{"compound": "PtBr4⁺ → PtBr3⁺ + Br (gas phase)", "method": "ωB97M-V//ωB97X-D3(BJ)", "remark": "not checked against measurements; a ground state's spin is unsure", "fragmentation energy at 0 K [eV]": 1.60}
{"compound": "removal of one neutral oxygen atom from gaseous MoO2H⁻ to leave Mo(O)H⁻", "method": "ωB97M-V//ωB97X-D3(BJ)", "remark": "not checked against measurements; a ground state's spin is unsure", "fragmentation energy at 0 K [eV]": 7.42}
{"compound": "AlCl2(OSiH3)⁺ → Cl⁺ + AlCl(OSiH3) in the gas phase", "method": "ωB97M-V//ωB97X-D3(BJ)", "remark": "not checked against measurements", "fragmentation energy at 0 K [eV]": 7.37}
{"compound": "gas-phase dissociation HfCp(OH)⁻ → Hf(OH) + Cp⁻", "method": "ωB97M-V//ωB97X-D3(BJ)", "remark": "not checked against measurements", "fragmentation energy at 0 K [eV]": 2.72}
{"compound": "removal of one neutral bromine atom from gaseous RuClBr3⁻ to leave RuClBr2⁻", "method": "ωB97M-V//ωB97X-D3(BJ)", "remark": "not checked against measurements; a ground state's spin is unsure", "fragmentation energy at 0 K [eV]": 2.04}
{"compound": "the gas-phase dissociation GeS⁻ → Ge⁻ + S", "method": "ωB97M-V//ωB97X-D3(BJ)", "remark": "not checked against measurements", "fragmentation energy at 0 K [eV]": 5.02}
{"compound": "gas-phase dissociation SiMe(OMe)3⁺ → SiMe(OMe)2⁺ + OCH3", "method": "ωB97M-V//ωB97X-D3(BJ)", "remark": "not checked against measurements", "fragmentation energy at 0 K [eV]": 1.57}
{"compound": "gas-phase dissociation CoEt(CO)3⁻ (rearranged) → Co(CO)3⁻ + C2H5", "method": "ωB97M-V//ωB97X-D3(BJ)", "remark": "not checked against measurements; the double hybrid and the other functionals disagree", "fragmentation energy at 0 K [eV]": 1.62}